DFT results

| Formula | Space group | System | Functional | Remark | Workfunction [eV] |
|---|---|---|---|---|---|
| HfAu2Al intermetallic | No. 194 | (10-10) slab, 3.8 Å thick film | HSE | - | 4.06 |
| cerium osmium silicide (CeOsSi3) | No. 107 | (100) slab, 12.5 Å thick film | r2SCAN+rVV10 | - | 4.29 |
| Hf2PdNi3Al2 intermetallic | No. 156 | (11-20) slab, 8.2 Å thick film | r²SCAN | - | 4.44 |
| Fe3Co2Ni7 intermetallic | No. 5 | (001) slab, 12.1 Å thick film | GGA-PBEsol | - | 5.20 |
| platinum nickel silicide (Pt2NiSi4) | No. 166 | (11-20) slab, 9.4 Å thick film | r²SCAN | - | 4.97 |
| ordered Sr0.5Ca2.5Mg2 | No. 123 | (110) slab, 8.4 Å thick film | r²SCAN | - | 2.98 |
| HfZr2Rh3 | - | (001) film, about 15 Å thick (on the ordered crystal's own axes), with Co for the outermost Rh | GGA-PBEsol | - | 3.78 |
| MnFe2Ni intermetallic | No. 139 | (100) slab, 6.9 Å thick film | r²SCAN | doubtful | 4.43 |
| Sc2Au3Ag intermetallic | - | (110)-oriented film, ~12 Å thick, outermost Ag replaced by Zn | r²SCAN | - | 4.26 |
| yttrium manganese carbide (YMnC2) | No. 194 | (11-20) slab, 5.0 Å thick film | GGA-PBEsol | doubtful: the cells may differ in a second way, such as a distortion that only some of them made, so their differences needn't come from the stated change | 2.59 |
| HfZr2Se2Te4 | No. 8 | two-dimensional (2D) nanosheet, 2-layer slab | r2SCAN+D3(BJ) | - | 4.96 |
| palladium telluride (Pd4Te) | No. 114 | (110) slab, 15.2 Å thick film | vdW-DF3-opt1 | - | 4.81 |